Simulation summary

Q: What does r2SCAN give for CdGa2SiO6 (C2/c)?
A: The hole mass parallel to the c-axis is 9.8 mₑ, the mh* (⊥ bc plane) is 13 mₑ and the mh* (∥ b) is 41 mₑ.

Task: estimate the r2SCAN result for FrSc(SeO4)2 (P-3).
Answer: ab-plane hole mass 12 mₑ and hole mass parallel to the c-axis 5.1 mₑ

Task: estimate the r²SCAN+rVV10 result for KTl3Br6 (P2_1/c).
Answer: mh* (∥ b) 2.0 mₑ, effective hole mass along a direction tilted 6° from the normal to the b–c plane 2.7 mₑ and hole mass 6° off the c-axis 4.6 mₑ

Q: What does r2SCAN give for Ac3Ta2N5S2 (I4/mmm)?
A: The ab-plane hole mass is 0.77 mₑ.

Task: estimate the r²SCAN+rVV10 result for K6CoSe4 (P6_3mc).
Answer: hole mass parallel to the c-axis 9.0 mₑ

Task: estimate the r²SCAN+rVV10 result for C13H14ClN3O3 (P-1).
Answer: effective mass of holes at 10° to the a-axis 16 mₑ and hole effective mass mh* at 6° from the b* axis 47 mₑ

Q: What does r²SCAN+rVV10 give for CH8CuN2O5P2 (C2/c)?
A: The hole mass parallel to the c-axis is 1.8 mₑ and the mh* (∥ b) is 4.5 mₑ.

Task: estimate the r²SCAN+rVV10 result for OsCl2F3 (P-1).
Answer: hole mass 5° off the c-axis 5.6 mₑ, effective hole mass along a direction tilted 15° from the normal to the b–c plane 13 mₑ and hole effective mass mh* at 14° from the b* axis 33 mₑ

Q: What does r2SCAN give for alluaudite-type Na3In2(PO4)3?
A: The effective mass of holes at 4° to the a-axis is 8.4 mₑ, the mh* (∥ b) is 9.5 mₑ and the hole effective mass at 4° from the c* axis is 11 mₑ.

Q: What does r²SCAN+rVV10 give for K2Cd2Te2Se (C2/m)?
A: The mh* (∥ b) is 0.38 mₑ, the hole effective mass at 26° from the c* axis is 3.0 mₑ and the hole effective mass mh* at 6° to the [10−1] axis is 6.1 mₑ.

Task: estimate the r²SCAN+rVV10 result for Ba2PCl (R-3m).
Answer: ab-plane hole mass 2.8 mₑ and hole mass parallel to the c-axis 11 mₑ

Q: What does r²SCAN+rVV10 give for Ag2GeTe3 (Cmc2_1)?
A: The hole mass parallel to the c-axis is 0.36 mₑ, the mh* (∥ b) is 0.71 mₑ and the mh* along a is 1.5 mₑ.